Relaxed structures from a DFT study of interstitial O near the interface of amorphous HfO2 on amorphous InGaZnO4

They can include metastable forms and reference structures, such as a clean host or a free molecule. Learned potentials proposed many of the starting structures, and made any amorphous part.

A periodic cell (Ga40Hf80In40O321Zn40), relaxed in HSE06:
521
Lattice="11 11 0 -11 11 0 0 0 26.3517" pbc="T T T"
O -3.11 12.114 0.038
O -4.946 8.433 0.114
O 6.048 8.475 0.118
O 7.935 12.105 0.069
In -9.297 9.317 0.255
In 1.714 9.369 0.251
O 4.356 16.734 0.435
O 4.358 5.796 0.462
O -5.806 11.098 0.476
O 5.16 11.168 0.532
Ga 0.857 4.335 0.718
O -7.571 8.291 0.667
O 3.42 8.331 0.691
Ga 0.821 15.353 0.713
In -1.376 2.104 0.943
O -0.605 5.628 0.891
In -1.435 13.136 0.912
O -0.63 16.63 0.89
Zn -5.775 13.045 0.99
O 0.182 8.006 1.134
Zn 5.214 13.099 1.062
O 0.172 18.983 1.123
O -3.335 9.82 1.508
O 7.679 9.821 1.513
Zn -4.041 7.474 1.577
Zn 6.954 7.496 1.575
O -3.819 5.416 1.681
O -3.821 16.435 1.651
In -6.158 9.574 1.816
In 4.841 9.598 1.824
In -1.308 9.553 1.878
O -10.263 10.298 1.874
O 0.733 10.322 1.869
In -9.106 12.033 1.917
In 1.872 12.067 1.945
In -1.299 20.53 1.886
O 0.742 2.825 1.982
O 1.833 5.369 1.984
O 0.711 13.848 1.977
O 1.825 16.374 1.978
Zn -3.737 11.623 2.055
Zn 7.268 11.63 2.056
Ga -2.006 5.513 2.217
In 3.612 6.647 2.228
O -7.359 13.159 2.207
O 3.623 13.182 2.246
Ga -2.018 16.531 2.228
In 3.622 17.62 2.192
O -2.237 7.454 2.306
O -2.249 18.463 2.33
O -4.416 13.43 2.39
O 6.606 13.439 2.414
Ga 0.628 6.771 2.45
Ga 0.634 17.775 2.461
O -1.758 3.677 2.639
O -1.789 14.691 2.639
O -1.76 11.902 2.676
O 9.253 11.889 2.695
O -5.656 7.753 2.775
O 5.349 7.774 2.782
O -7.79 10.446 2.83
O 3.199 10.459 2.84
Zn 2.957 3.794 2.897
Zn 2.937 14.822 2.907
Zn -4.824 15.241 2.86
Zn 6.206 15.241 2.955
O 1.957 7.832 3.12
O 1.974 18.833 3.104
O -5.143 10.849 3.394
O 5.857 10.858 3.4
O 4.501 4.912 3.463
O 4.499 15.916 3.478
O -0.55 5.938 3.633
Ga -9.363 9.621 3.578
Ga 1.626 9.627 3.572
O -0.549 16.943 3.636
Zn -6.755 11.942 3.71
Zn 4.236 11.942 3.725
In 0.103 3.86 3.792
Zn -2.869 13.471 3.844
In 0.081 14.862 3.791
O -0.727 9.304 3.932
Zn 8.164 13.462 3.859
O -0.714 20.292 3.942
O -9.779 11.606 4.109
O 1.209 11.621 4.11
O -3.362 5.987 4.533
In -1.908 7.6 4.514
O -3.352 16.987 4.533
In -1.903 18.601 4.53
O 1.993 4.022 4.579
In -0.82 11.381 4.603
In 10.193 11.368 4.609
O 1.969 15.034 4.588
In -5.231 7.183 4.741
In 5.785 7.19 4.741
Ga -4.167 10.376 4.849
O 3.672 6.852 4.936
Ga 6.839 10.383 4.85
O -3.738 8.642 4.982
O 7.271 8.65 4.994
O 3.662 17.849 4.958
O -4.222 14.265 5.065
O 6.782 14.28 5.051
O -0.792 2.646 5.192
O -2.832 11.66 5.248
O -0.801 13.649 5.195
O 8.176 11.663 5.253
O -8.948 9.431 5.432
O 2.048 9.437 5.426
O -7.258 12.696 5.405
O 3.739 12.707 5.416
In 3.627 4.854 5.545
In 3.612 15.852 5.554
Ga -3.753 4.825 5.907
Ga -3.755 15.818 5.897
Ga -8.01 8.028 6.145
Ga 2.992 8.029 6.124
In -8.981 11.614 6.093
In 2.012 11.619 6.093
Zn -5.57 13.154 6.077
Zn 5.435 13.159 6.074
O -5.378 5.62 6.311
O 5.626 5.629 6.302
O -5.031 11.079 6.333
O 5.971 11.085 6.332
O -1.099 7.497 6.457
O -0.048 10.742 6.497
O -1.1 18.496 6.473
O -0.044 21.738 6.506
O -6.261 8.475 6.73
O 4.737 8.477 6.722
Zn 0.37 8.79 6.755
Zn 0.368 19.788 6.769
Ga -0.367 3.044 6.942
Ga -0.373 14.047 6.944
Ga -3.269 11.967 7.093
Ga 7.735 11.967 7.097
O 0.066 4.758 7.425
O -2.677 4.892 7.404
O 1.807 7.423 7.368
O 0.054 15.759 7.439
O -2.688 15.893 7.406
O 1.804 18.428 7.391
Ga -6.133 10.144 7.478
Ga 4.866 10.146 7.472
O 0.997 1.917 7.598
O 3.292 4.517 7.561
Ga -1.242 6.086 7.579
O 0.992 12.919 7.598
O 3.276 15.512 7.567
Ga -1.255 17.086 7.594
Zn -5.463 6.968 7.732
Zn 5.539 6.972 7.731
O -7.876 10.703 7.704
O 3.123 10.705 7.698
O -4.534 13.23 7.72
O 6.473 13.238 7.713
O -1.806 2.163 7.768
O -1.812 13.163 7.768
Zn 1.738 5.608 8.086
O -2.555 10.588 8.082
O 8.447 10.591 8.09
Zn 1.727 16.609 8.099
In -0.615 11.376 8.431
In 10.387 11.38 8.44
O -3.828 7.282 8.693
O 7.173 7.288 8.694
O 0.583 9.524 8.828
O 0.577 20.525 8.842
In -3.202 3.451 8.93
In -3.206 14.451 8.93
O -5.263 10.399 9.047
O 5.735 10.407 9.04
Zn 2.024 2.255 9.159
Zn 2.023 13.258 9.157
Ga 4.195 4.533 9.258
O 4.504 6.433 9.265
O -0.761 6.658 9.323
In -3.452 9.188 9.269
In 7.543 9.193 9.275
Ga -8.642 9.985 9.255
Ga 2.36 9.989 9.251
Ga 4.193 15.53 9.253
O 4.498 17.427 9.263
O -0.769 17.657 9.338
Zn -5.499 12.386 9.454
Zn 5.5 12.388 9.452
O -7.071 13.682 9.542
O 3.93 13.682 9.543
O -7.384 8.893 10.006
O 3.621 8.898 10.002
O -4.901 15.479 10.003
O 6.1 15.473 9.996
O 2.398 5.389 10.105
Ga -0.112 8.317 10.055
O 2.385 16.391 10.111
Ga -0.121 19.318 10.069
O -8.857 11.461 10.272
O 2.147 11.465 10.269
O 7.178 12.949 10.29
O -3.829 12.957 10.293
O -0.908 11.897 10.389
O 10.09 11.903 10.4
In -4.682 6.587 10.545
In 6.322 6.594 10.549
Ga 3.151 7.13 10.546
Ga 3.144 18.126 10.546
O -1.988 3.953 10.598
O -1.733 9.006 10.591
O -2.015 14.954 10.624
O -1.742 20.013 10.604
Ga -1.384 5.679 10.777
Ga -1.394 16.678 10.792
O 1.355 2.75 10.943
O 1.351 13.75 10.94
O 1.383 7.891 11.052
O -4.528 8.76 11.081
O 6.462 8.77 11.085
Ga -6.093 9.83 11.091
Ga 4.898 9.839 11.096
O 1.374 18.886 11.066
O -5.977 11.657 11.293
O 5.024 11.666 11.297
In -2.667 11.682 11.369
In 8.328 11.664 11.375
Ga 1.705 4.403 11.629
O -2.835 6.421 11.603
Zn -10.354 11.596 11.556
Zn 0.646 11.617 11.551
In -7.621 12.84 11.561
In 3.373 12.843 11.563
Ga 1.689 15.403 11.635
O -2.838 17.434 11.612
Zn 6.77 14.342 11.7
Zn -4.206 14.371 11.701
O -0.003 5.204 11.89
O -6.463 6.722 11.868
O 4.543 6.723 11.875
O -0.02 16.197 11.91
O 3.49 3.909 12.148
O 3.471 14.909 12.153
In -1.135 3.23 12.456
In -2.425 8.44 12.527
In -1.142 14.245 12.493
In -2.426 19.436 12.546
O 0.302 9.95 12.556
O 0.28 20.936 12.559
O -6.763 9.403 12.774
O 4.216 9.411 12.774
Ga 4.467 5.212 12.891
Ga 1.051 8.321 12.94
O -3.062 13.169 12.895
O 7.937 13.162 12.891
Ga 4.456 16.211 12.881
O -2.917 10.501 12.996
O 8.071 10.495 13.01
Ga 1.04 19.309 12.95
O 6.175 15.516 13.143
O -0.224 1.556 13.184
O -0.224 12.561 13.185
O -4.809 15.527 13.169
O -0.616 7.484 13.328
O -8.369 12.007 13.302
O 2.634 12.024 13.311
O 2.012 6.705 13.419
O 1.999 17.685 13.436
O -0.623 18.476 13.361
Zn 5.509 8.249 13.47
Zn -5.469 8.26 13.486
O 1.162 3.912 13.581
O 1.148 14.91 13.596
Zn -3.252 5.785 13.702
O -3.767 7.626 13.825
O 7.212 7.624 13.826
Zn -3.25 16.798 13.768
Zn -0.717 10.715 13.939
O -1.614 4.596 13.967
Zn 10.29 10.713 13.956
O -1.624 15.611 14.008
Hf 0.217 5.73 14.098
Zn -7.733 10.315 14.122
Zn 3.265 10.328 14.136
Hf 0.223 16.725 14.137
Hf 1.431 2.115 14.448
Hf 1.432 13.116 14.47
Hf -3.576 11.958 14.62
Hf 7.428 11.962 14.623
O 4.255 5.505 14.716
O 1.841 8.849 14.742
O 4.252 16.507 14.706
O 1.85 19.844 14.723
O -5.341 13.247 15.066
O 5.662 13.257 15.08
Hf 2.992 7.144 15.242
Hf 2.995 18.135 15.248
O -6.272 8.194 15.317
O 4.723 8.203 15.311
O -2.033 10.866 15.37
O 8.973 10.89 15.378
Hf -5.335 15.223 15.409
Hf 5.657 15.232 15.406
O -10.335 11.296 15.508
O 0.672 11.31 15.501
O -3.662 5.182 15.653
O -4.911 10.812 15.7
O 6.087 10.836 15.717
O -2.566 13.338 15.713
O 8.444 13.348 15.717
O -3.66 16.181 15.742
O 1.628 5.695 15.772
O -8.118 13.602 15.825
O 2.883 13.611 15.848
O 1.656 16.672 15.815
O 0.119 2.758 15.932
O -0.825 6.008 15.874
O 0.078 13.776 15.921
O -0.785 16.992 15.932
O -7.658 10.723 16.029
O 3.332 10.751 16.038
Hf -1.834 4.26 16.18
Hf -1.772 15.233 16.209
Hf -6.483 12.242 16.504
Hf 4.55 12.239 16.526
Hf -0.993 1.145 16.575
Hf -0.998 12.133 16.558
Hf 5.905 8.996 16.75
Hf -9.664 9.721 16.694
Hf 1.332 9.74 16.705
O 7.653 8.188 16.814
Hf -5.133 9.016 16.762
O -3.457 8.025 16.937
O 2.454 7.861 17.139
O -0.166 8.245 17.117
O 2.437 18.85 17.12
O -0.149 19.25 17.137
O -5.652 15.219 17.336
O 5.405 15.268 17.343
Hf 0.563 6.362 17.395
Hf 1.751 3.312 17.464
Hf 1.802 14.332 17.494
Hf 0.629 17.394 17.453
O -0.148 4.33 17.597
O -0.067 15.312 17.651
O -0.473 10.587 17.796
O 10.479 10.594 17.831
O -5.88 7.391 17.9
O 5.248 7.369 17.883
O -2.68 4.633 17.955
O -5.152 12.427 18.014
O -2.626 15.547 17.981
Hf -1.927 8.744 18.127
O 5.874 12.445 18.051
Hf -1.923 19.757 18.119
Hf -4.222 6.107 18.168
O -7.55 13.225 18.242
Hf -4.22 16.968 18.172
O -1.653 1.993 18.296
O -8.725 10.247 18.332
O 2.318 10.238 18.347
O -1.62 12.956 18.287
O 3.511 13.262 18.263
O 2.042 5.101 18.46
O -5.878 9.891 18.495
O 5.128 9.877 18.497
O -3.014 10.394 18.521
O 2.144 16.133 18.547
O 7.999 10.405 18.607
O 1.008 1.988 18.687
O 1.087 12.955 18.668
Hf 3.526 8.496 18.938
Hf -7.433 8.485 18.989
Hf -5.773 14.118 19.142
O -2.857 18.141 19.128
O -2.836 7.189 19.21
Hf 5.25 14.204 19.159
Hf -1.112 3.798 19.303
O -0.358 6.148 19.313
Hf -1.111 14.749 19.32
O -0.376 17.08 19.325
Hf -1.289 11.384 19.628
Hf 9.677 11.45 19.64
O -5.132 5.287 19.707
O 1.639 7.89 19.715
Hf -4.66 11.215 19.733
Hf 6.323 11.225 19.743
Hf -8.455 11.809 19.676
Hf 2.614 11.826 19.688
O -4.904 16.005 19.716
O 1.69 18.742 19.661
O 3.665 6.379 19.831
O -1.013 9.017 19.966
O -1.009 19.822 20
O -4.15 13.376 20.152
O 6.867 13.519 20.178
Hf 1.5 5.865 20.329
O -6.453 12.216 20.352
O 4.597 12.282 20.383
Hf 1.41 16.745 20.374
O -2.324 4.779 20.53
O 4.338 7.43 20.604
O -6.716 7.587 20.645
O -7.999 9.892 20.597
O 3.113 9.901 20.617
O -10.48 11.116 20.573
O 0.58 11.166 20.615
O -2.268 15.748 20.599
O -1.257 2.226 20.744
O 0.487 4.092 20.713
O -1.217 13.144 20.72
O 0.497 14.994 20.724
O -6.763 14.74 20.843
O 4.186 14.836 20.788
Hf -1.702 6.675 20.915
O -2.86 11.129 20.894
O 8.115 11.189 20.938
Hf -1.727 17.729 20.884
Hf 0.818 20.088 21.005
Hf 0.775 9.147 21.078
O -4.993 9.903 21.428
O 5.968 9.915 21.445
O -8.729 12.965 21.385
O 2.325 12.969 21.397
Hf -3.587 14.605 21.638
Hf 4.696 16.727 21.587
Hf -3.437 3.563 21.737
Hf 4.553 5.569 21.717
O 0.182 7.072 21.745
O 0.19 18.001 21.738
O -3.125 18.847 21.824
Hf 0.403 2.325 21.874
O -3.047 7.822 21.871
Hf 0.427 13.206 21.855
O 2.571 16.936 21.987
O 2.488 5.909 22.094
Hf -6.803 9.196 22.234
O -4.466 5.22 22.286
Hf -6.886 13.241 22.344
Hf 4.157 13.38 22.331
O -4.542 16.25 22.321
Hf 4.163 9.373 22.371
Hf -3.089 9.771 22.376
Hf 7.912 9.78 22.38
O 2.099 8.73 22.626
O -0.915 9.565 22.583
O 2.085 19.682 22.591
O -0.944 20.539 22.578
O -6.938 11.183 22.838
O -2.034 5.634 22.854
O 4.074 11.304 22.913
O -4.866 13.43 22.866
O 6.198 13.45 22.899
O -2.059 16.753 22.874
O -5.895 7.385 23.076
O 5.015 7.503 23.116
O -2.338 13.963 23.113
O -2.221 2.884 23.216
O 4.173 15.303 23.211
O 4.095 4.244 23.272
O 0.578 0.851 23.44
Hf 1.534 17.963 23.441
O 0.437 3.432 23.543
Hf 1.513 7.006 23.481
O 0.63 11.815 23.468
O 0.375 14.378 23.508
Hf -3.745 6.737 23.564
Hf -3.773 17.777 23.55
O 8.523 11.134 24.019
O -2.486 11.162 23.983
O -3.751 8.793 24.107
O 7.25 8.805 24.106
Hf -1.329 15.426 24.25
Hf -1.307 4.44 24.337
O -7.784 13.025 24.288
O 3.251 13.18 24.322
Hf -0.608 10.438 24.379
Hf 10.415 10.418 24.355
O -7.032 9.247 24.493
Hf -3.656 13 24.495
O 0.089 6.052 24.611
O 3.929 9.383 24.584
O -4.888 11.345 24.584
O 6.136 11.349 24.632
Hf 7.383 12.99 24.551
O 0.082 17.023 24.58
O 2.936 6.404 24.741
O 2.956 17.344 24.694
O -5.105 5.875 24.898
O 5.846 5.917 24.883
O 0.614 8.67 24.91
Hf -6.882 11.207 24.884
O 0.626 19.634 24.888
Hf 1.202 2.06 24.994
Hf 4.141 11.348 24.967
Hf 1.175 13.091 25.011
Hf 3.984 4.437 25.247
O -2.502 6.399 25.246
Hf 3.956 15.367 25.176
Hf -6.42 7.425 25.323
Hf 4.558 7.504 25.325
O -2.553 17.42 25.275
O -2.82 3.667 25.5
O -2.815 14.654 25.455
Hf -3.73 10.054 25.783
Hf 7.318 10.051 25.787
O 5.505 14.116 25.79
O -5.491 14.153 25.779
Hf -0.856 18.276 25.842
O -0.173 0.792 25.925
O -0.291 3.338 25.938
Hf -0.853 7.306 25.868
O -1.705 9.278 25.879
O -0.211 11.817 25.922
O -0.321 14.358 25.916
O -1.683 20.263 25.875
O 2.252 3.697 26.011
O 2.203 14.725 26.001
O -8.61 11.351 26.147
O 2.366 11.447 26.161
Zn -4.143 15.859 26.186
Zn -4.217 4.789 26.25
